DFT results

Dy₂Ge₃Pt₉ (C2/c, monoclinic) was studied in r2SCAN, where its Dy 5d projected DOS at the Fermi level (states/eV per Dy atom) equals 0.26, its Pt 5d projected DOS at the Fermi level (states/eV per Pt atom) equals 0.27, its Ge 4s projected DOS at the Fermi level (states/eV per Ge atom) equals 0.063 and its Ge 4p projected DOS at the Fermi level (states/eV per Ge atom) equals 0.27. Within r2SCAN, Co₂Ni₇ (P3̄1m, trigonal) is found to have a Co 3d projected DOS at the Fermi level (states/eV per Co atom) of 0.99 and a Ni 3d projected DOS at the Fermi level (states/eV per Ni atom) of 0.85. Li₂SnZn (Fm3̄m, cubic) was studied in r2SCAN, where its Zn 3d projected DOS at the Fermi level (states/eV per Zn atom) equals 0.009, its Sn 5s projected DOS at the Fermi level (states/eV per Sn atom) equals 0.034 and its Sn 5p projected DOS at the Fermi level (states/eV per Sn atom) equals 0.72. Within r2SCAN, AlSn₂Zr₅ (I4/mcm, tetragonal) is found to have a Zr 4d projected DOS at the Fermi level (states/eV per Zr atom) of 1.13, an Al 3p projected DOS at the Fermi level (states/eV per Al atom) of 0.17, a Sn 5s projected DOS at the Fermi level (states/eV per Sn atom) of 0.013 and a Sn 5p projected DOS at the Fermi level (states/eV per Sn atom) of 0.15. Within r2SCAN, La₃S₈Y₄ (C2/m, monoclinic) is found to have a La 5d projected DOS at the Fermi level (states/eV per La atom) of 0.55, a La 4f projected DOS at the Fermi level (states/eV per La atom) of 0.15, an Y 4d projected DOS at the Fermi level (states/eV per Y atom) of 0.62 and a S 3p projected DOS at the Fermi level (states/eV per S atom) of 0.053. ordered Ba₀.₆₂₅Sr₀.₂₅Ca₀.₁₂₅ (Pmc2₁, orthorhombic) was studied in r2SCAN, where its Ba 5d projected DOS at the Fermi level (states/eV per Ba atom) equals 1.00, its Sr 4d projected DOS at the Fermi level (states/eV per Sr atom) equals 0.76 and its Ca 3d projected DOS at the Fermi level (states/eV per Ca atom) equals 0.36. NiPdRhZr (Pmmm, orthorhombic) was studied in r2SCAN, where its Zr 4d projected DOS at the Fermi level (states/eV per Zr atom) equals 0.20, its Ni 3d projected DOS at the Fermi level (states/eV per Ni atom) equals 1.11, its Rh 4d projected DOS at the Fermi level (states/eV per Rh atom) equals 0.66 and its Pd 4d projected DOS at the Fermi level (states/eV per Pd atom) equals 0.38. AsBa₂GeSb (P2₁/m, monoclinic) was studied in r2SCAN+rVV10, where its As 4p projected DOS at the Fermi level (states/eV per As atom) equals 0.080. Within r2SCAN, Ir₂Si₄Y₃ (C2/m, monoclinic) is found to have an Y 4d projected DOS at the Fermi level (states/eV per Y atom) of 0.75, an Ir 5d projected DOS at the Fermi level (states/eV per Ir atom) of 0.43 and a Si 3p projected DOS at the Fermi level (states/eV per Si atom) of 0.31. AlC₂GaNb₄ (P6̄m2, hexagonal) was studied in r2SCAN, where its Nb 4d projected DOS at the Fermi level (states/eV per Nb atom) equals 0.72, its Ga 4s projected DOS at the Fermi level (states/eV per Ga atom) equals 0.004, its Ga 4p projected DOS at the Fermi level (states/eV per Ga atom) equals 0.11, its Al 3p projected DOS at the Fermi level (states/eV per Al atom) equals 0.12 and its C 2p projected DOS at the Fermi level (states/eV per C atom) equals 0.064. AcBeIrN (P4/nmm, tetragonal) was studied in r2SCAN, where its Ac 6d projected DOS at the Fermi level (states/eV per Ac atom) equals 0.051, its Ac 5f projected DOS at the Fermi level (states/eV per Ac atom) equals 0.016, its Ir 5d projected DOS at the Fermi level (states/eV per Ir atom) equals 0.77 and its N 2p projected DOS at the Fermi level (states/eV per N atom) equals 0.040. Within r2SCAN, Hf₂Pd₃Pt₃ (Pmmm, orthorhombic) is found to have a Hf 5d projected DOS at the Fermi level (states/eV per Hf atom) of 0.089, a Pd 4d projected DOS at the Fermi level (states/eV per Pd atom) of 0.031 and a Pt 5d projected DOS at the Fermi level (states/eV per Pt atom) of 0.022.